Computed values

1. BaSrPtI (P2₁/m): OFR2 (remark: doubtful: it includes the strain energy of another functional's geometry) formation energy referenced to the P21/m phases of Sr₂PtI and Ba₂PtI -14.50 meV atom⁻¹